Simulation summary

Compound & Symmetry & Functional & Volume [Å³ per atom] \\
\hline
CrTaNbC$_3$ & No. 156 & DFT (LDA) & 10 \\